Simulation summary

Formula; Case; Theory; Mean r(Pt–O) to the ligand's sulfuryl O [Å]; Mean Pt–O(hydroxo) distance [Å]; Mean platinum–oxygen distance for inner-sphere water ligands [Å]; Number of solute–H···OH₂ hydrogen bonds to the outer waters; Number of hydrogen bonds donated to the solute by outer-shell water molecules
[Pt(SO4)(OH)2(H2O)3] in aqueous solution; "octahedral, singlet, ligand bound by 1 sulfuryl O; ligand, in any protonation state: sulfate"; B3LYP-D4/C-PCM with 12 explicit outer waters; 2.020; 1.980; 2.059; 5; 5